Calculated properties

DFT-LDA predicts that tetragonal Mn4PdPtNi4 (P4/m, tetragonal) has an average volume per atom of 11.9 Å³/atom.
DFT (PBEsol) gives trigonal Hg2Pb4SeTe5 (P3m1, trigonal) a mass density of 6.718 g/cm3, a mean nearest-neighbor separation of 2.933 Å, a unit-cell edge length a of 4.572 Å, a c of 26.58 Å and an average distance from the Pb site to its 4 nearest neighbors of 3.087 Å.
r2SCAN+rVV10 predicts that orthorhombic WIr (Cmmm, orthorhombic) (shear strain of +3% between the [001] and [100] directions) has a DOS within ~0.2 eV of EF of 0.699 states/eV per atom and a ⟨vF⟩ of 4.137 10⁵ m/s.
PET-MAD-S 1.6 (machine-learned potential) gives YPt2Al (P63/mmc) a ΔHf of -1.28 eV per atom.
r2SCAN meta-GGA predicts that trigonal Zr2Ni4GaSb (P-3m1, trigonal) (uniaxial strain ∥ [1-100]: -1%) has an average volume per atom of 15.1 Å³/atom.
r2SCAN+rVV10 gives monoclinic TaNbVWTe8 (Cm, monoclinic) (+3% (100) biaxial strain) a unit-cell edge length a of 27.66 Å, a b lattice parameter of 3.760 Å, a c of 6.493 Å, a mass density of 7.739 g/cm3, a mean nearest-neighbor separation of 2.764 Å and a shortest bond length from V to its first coordination sphere of 2.759 Å.
HSE06 hybrid DFT gives monoclinic Pd5NiGe4 (Pm, monoclinic) (uniaxial strain ∥ [100]: -1.5%) a DOS within ~0.2 eV of EF of 0.145 states/eV per atom, an elastic strain energy of 1.154 meV per atom and a tension-positive uniaxial stress of -1.365 GPa.
DFT (PBEsol) predicts that tetragonal Zr3In2Ga (P4/mmm, tetragonal) (uniaxial strain ∥ [100]: -0.75%) has a calculated E_gap of 0.00 eV.
DFT (PBEsol) gives monoclinic In3GaPSb3 (Pm, monoclinic) a ΔHf of -0.10 eV per atom.
DFT (PBEsol) gives orthorhombic LuTaO4 (Cmc21, orthorhombic) a ΔHf of -3.22 eV per atom.
vdW-DF3-opt2 predicts that monoclinic CsKI2O6 (Pm, monoclinic) has a calculated E_gap of 3.07 eV.
PET-MAD-S 1.6 (machine-learned potential) gives tetragonal WMoGeSi3 (P4mm, tetragonal) (+2.25% (001) biaxial strain) an average volume per atom of 14.3 Å³/atom.